lone lead adatom on otherwise adsorbate-free β-Mo2N(001)
functional: transition-state theory on RPBE with rev-vdW-DF2's prefactor
remark: the same calculation in r2SCAN+rVV10 missed its lab check on barriers
rate per path of hopping in the easiest direction (25 °C): 0.97 s⁻¹
rate per path of hopping in the easiest direction (100 °C): 300 s⁻¹
rate per path of hopping in the easiest direction (250 °C): 200000 s⁻¹
rate per path of hopping in the easiest direction (400 °C): 7.4e+06 s⁻¹

B_1 on Pt(100)
functional: transition-state theory on r2SCAN+rVV10
remark: this method missed its lab check on barriers; the saddle lies beneath the surface; the prefactor is assumed, and may be tenfold off
rate per path of hopping in the easiest direction (25 °C): 7.8e-12 s⁻¹
rate per path of hopping in the easiest direction (100 °C): 6.2e-07 s⁻¹
rate per path of hopping in the easiest direction (250 °C): 0.26 s⁻¹
rate per path of hopping in the easiest direction (400 °C): 360 s⁻¹

V monomer on Ir(111)
functional: transition-state theory on RPBE with r2SCAN+rVV10's prefactor
remark: the same calculation in r2SCAN+rVV10 missed its lab check on barriers
rate per path of hopping in the easiest direction (25 °C): 36000 s⁻¹
rate per path of hopping in the easiest direction (100 °C): 1.6e+06 s⁻¹
rate per path of hopping in the easiest direction (250 °C): 1.3e+08 s⁻¹
rate per path of hopping in the easiest direction (400 °C): 1.4e+09 s⁻¹

a single Ta adatom on Rh(111) under 3% of biaxial compression
functional: transition-state theory on RPBE with PBEsol's prefactor
remark: not checked against measurements
rate per path of hopping in the easiest direction (25 °C): 9.7e+06 s⁻¹
rate per path of hopping in the easiest direction (100 °C): 1.2e+08 s⁻¹
rate per path of hopping in the easiest direction (250 °C): 2e+09 s⁻¹
rate per path of hopping in the easiest direction (400 °C): 9.8e+09 s⁻¹

a single Si adatom on Au(111)
functional: transition-state theory on r2SCAN+rVV10
remark: this method missed its lab check on barriers
rate per path of hopping in the easiest direction (25 °C): 1.8e+09 s⁻¹
rate per path of hopping in the easiest direction (100 °C): 8.9e+09 s⁻¹
rate per path of hopping in the easiest direction (250 °C): 5.5e+10 s⁻¹
rate per path of hopping in the easiest direction (400 °C): 1.5e+11 s⁻¹

a single Ti adatom on Al(111) under 3% of biaxial compression
functional: transition-state theory on RPBE with r2SCAN+rVV10's prefactor
remark: not checked against measurements; functionals disagree on its spin
rate per path of hopping in the easiest direction (25 °C): 1.4e+10 s⁻¹
rate per path of hopping in the easiest direction (100 °C): 4.2e+10 s⁻¹
rate per path of hopping in the easiest direction (250 °C): 1.5e+11 s⁻¹

a single Co adatom on Cu(100) with a quarter monolayer of C
functional: transition-state theory on RPBE with r2SCAN+rVV10's prefactor
remark: not checked against measurements; the added element's arrangement is assumed
rate per path of hopping in the easiest direction (25 °C): 11000 s⁻¹
rate per path of hopping in the easiest direction (100 °C): 600000 s⁻¹
rate per path of hopping in the easiest direction (250 °C): 5.5e+07 s⁻¹
rate per path of hopping in the easiest direction (400 °C): 6.8e+08 s⁻¹

single Ti adatom on monolayer h-BN under 1.5% of biaxial tension
functional: transition-state theory on HSE06//r2SCAN+rVV10 with r2SCAN+rVV10's prefactor
remark: the same calculation in r2SCAN+rVV10 missed its lab check on barriers
rate per path of hopping in the easiest direction (25 °C): 4.4e+09 s⁻¹
rate per path of hopping in the easiest direction (100 °C): 1.9e+10 s⁻¹
rate per path of hopping in the easiest direction (250 °C): 9.8e+10 s⁻¹
rate per path of hopping in the easiest direction (400 °C): 2.5e+11 s⁻¹

Si_1 on Mo(211)
functional: transition-state theory on r2SCAN+rVV10
remark: this method missed its lab check on barriers; the slab's magnetism may be an artefact
rate per path of hopping in the easiest direction (25 °C): 200 s⁻¹
rate per path of hopping in the easiest direction (100 °C): 24000 s⁻¹
rate per path of hopping in the easiest direction (250 °C): 5.8e+06 s⁻¹
rate per path of hopping in the easiest direction (400 °C): 1.2e+08 s⁻¹

single Co adatom on Pd-substituted Ru(0001) (Pd in 1/4 of the top layer)
functional: transition-state theory on RPBE with r2SCAN+rVV10's prefactor
remark: not checked against measurements; the added element's arrangement is assumed
rate per path of hopping in the easiest direction (25 °C): 2.1 s⁻¹
rate per path of hopping in the easiest direction (100 °C): 580 s⁻¹
rate per path of hopping in the easiest direction (250 °C): 350000 s⁻¹
rate per path of hopping in the easiest direction (400 °C): 1.2e+07 s⁻¹

Ga_1 on Ni(100)
functional: transition-state theory on r2SCAN+rVV10 with RPBE's prefactor
remark: this method missed its lab check on barriers
rate per path of hopping in the easiest direction (25 °C): 1500 s⁻¹
rate per path of hopping in the easiest direction (100 °C): 120000 s⁻¹
rate per path of hopping in the easiest direction (250 °C): 1.8e+07 s⁻¹
rate per path of hopping in the easiest direction (400 °C): 2.9e+08 s⁻¹

a single Ag adatom on θ-TaN(0001), with a full layer of NH in the places of the next N
functional: transition-state theory on r2SCAN+rVV10
remark: this method missed its lab check on barriers; the program warned about an electronic state; the slab's magnetism may be an artefact; an idealized termination; the prefactor is assumed, and may be tenfold off; only a scale, as the barrier is under 3 kT
rate per path of hopping in the easiest direction (100 °C): 5.9e+11 s⁻¹
rate per path of hopping in the easiest direction (250 °C): 1.7e+12 s⁻¹
rate per path of hopping in the easiest direction (400 °C): 3.4e+12 s⁻¹